{"compound": "K4Pa3NpSe8", "space_group": "R-3m, #166", "method": "r2SCAN+rVV10", "mean Bader charge on potassium atoms [e]": 0.79, "mean Bader charge on protactinium atoms [e]": 1.87, "mean Bader charge on neptunium atoms [e]": 1.75, "mean Bader charge on selenium atoms [e]": -1.32}